Calculated properties

With PBEsol+D3(BJ), we obtain for Cu1 La1 Mg1 P2 in P3m1, No. 156 a bulk modulus of 91 GPa.
With DFT-PBEsol, we obtain for VTaP2 in P-3m1 a volume of 14 Å³ per atom.
Calculations on Pt2 Si1 in I4/mmm, No. 139 (biaxially strained by -2.4% in the (100) plane) with hybrid DFT (HSE06) yield a lowest optical phonon at the zone centre (negative if imaginary) of 158.8 cm⁻¹.
With DFT-PBEsol, we obtain for Ca1 Ir1 P1 in P-6m2, No. 187 a bulk modulus of 109 GPa.